First-principles data

hexagonal Sn2Mo (space group P6_222), +0.8% (0001) biaxial strain; PBEsol; strain normal to the (0001) plane: -0.494 %
hexagonal Laves phase Os2Y, -3% (0001) biaxial strain; r²SCAN; strain normal to the (0001) plane: 3.026 %
Sn3SiSe8 (space group P-3m1), -1.5% biaxial strain in the (0001) plane; PBE+D3(BJ); strain normal to the (0001) plane: 1.384 %
rhombohedral InHg (space group R-3m), -1.2% (0001) biaxial strain; r²SCAN (remark: doubtful: the k-mesh, or the interpolation on it, may be too coarse); strain normal to the (0001) plane: 0.984 %
rhombohedral GaIn3Li4Se8 (space group R3m), +1% (0001) biaxial strain; PBE; strain normal to the (0001) plane: -0.706 %
ilmenite zinc metastannate, +1% (0001) biaxial strain; PBEsol; strain normal to the (0001) plane: -0.925 %
rhombohedral Ti2CN (space group R-3m), +2% (0001) biaxial strain; PBEsol; strain normal to the (0001) plane: -1.127 %
trigonal MoNbS2Se2 (space group P3m1), -1.2% (0001) biaxial strain; PBE+D3(BJ); strain normal to the (0001) plane: 0.456 %
wurtzite cadmium sulphide, +1.5% (0001) biaxial strain; PBE; strain normal to the (0001) plane: -1.344 %
WMoS2Te2 (space group P3m1), -0.75% biaxial strain in the (0001) plane; PBE+D3(BJ); strain normal to the (0001) plane: 0.284 %
rhombohedral ordered In0.5Ga0.5Se (space group R3m), -0.8% (0001) biaxial strain; PBE+D3(BJ); strain normal to the (0001) plane: 0.502 %
Mg2InGa3O8 (space group R-3m), -0.8% biaxial strain in the (0001) plane; PBEsol; strain normal to the (0001) plane: 0.508 %
rhombohedral Hf5CN4 (space group R-3m), +2% (0001) biaxial strain; PBEsol; strain normal to the (0001) plane: -1.474 %
rhombohedral ordered Sc0.8In0.2N (space group R-3m), +1.6% (0001) biaxial strain; PBEsol; strain normal to the (0001) plane: -0.790 %
trigonal ordered Ga0.5Al0.5N (space group P3m1), -1.5% (0001) biaxial strain; PBEsol; strain normal to the (0001) plane: 0.779 %
rhombohedral ordered In0.5Ga0.5As (space group R3m), -3% (0001) biaxial strain; PBE; strain normal to the (0001) plane: 1.579 %
1T-HfSe2 (space group P-3m1), -1.5% biaxial strain in the (0001) plane; PBE+D3(BJ); strain normal to the (0001) plane: 0.548 %
trigonal ordered Ge0.75Si0.25 (space group P3m1), +0.75% (0001) biaxial strain; r²SCAN; strain normal to the (0001) plane: -0.194 %
hexagonal GdH3O3 (space group P6_3/m), -0.5% (0001) biaxial strain; PBE; strain normal to the (0001) plane: 0.351 %
hexagonal Co3Ti3Ge2Si (space group P-62m), +0.5% (0001) biaxial strain; PBE; strain normal to the (0001) plane: -0.604 %
rhombohedral FeRuBi2O6 (space group R3), -3.6% (0001) biaxial strain; PBEsol; strain normal to the (0001) plane: 7.058 %
TaNbCN (space group P3m1), +1.2% biaxial strain in the (0001) plane; PBE; strain normal to the (0001) plane: -1.375 %
CdZnSi2O6 (space group R3), +1.5% biaxial strain in the (0001) plane; r²SCAN; strain normal to the (0001) plane: -1.003 %
rhombohedral NiPtTe2 (space group R3m), +1.6% (0001) biaxial strain; PBEsol; strain normal to the (0001) plane: -1.992 %
trigonal ordered PbGe2.5Si2.5 (space group P3m1), +1.6% (0001) biaxial strain; r²SCAN; strain normal to the (0001) plane: -0.661 %
trigonal VTiBa2S6 (space group P-3m1), +0.75% (0001) biaxial strain; PBEsol; strain normal to the (0001) plane: -0.254 %
rhombohedral perovskite LAO, +1% (0001) biaxial strain; PBEsol; strain normal to the (0001) plane: -0.474 %
trigonal Ta5ZrHf4Si6 (space group P3), +1.2% (0001) biaxial strain; PBEsol; strain normal to the (0001) plane: -0.525 %
hexagonal CoMnP (space group P-62m), -1.2% (0001) biaxial strain; PBE; strain normal to the (0001) plane: 1.070 %
rhombohedral ordered Mg0.2Zn0.8S (space group R3m), +1.5% (0001) biaxial strain; PBEsol; strain normal to the (0001) plane: -0.991 %
hexagonal Mo2ZrHfN4 (space group P-6m2), +2% (0001) biaxial strain; PBE; strain normal to the (0001) plane: -1.052 %
rhombohedral nickel(II) oxide (space group R-3m), -1.5% (0001) biaxial strain; PBE; strain normal to the (0001) plane: 1.808 %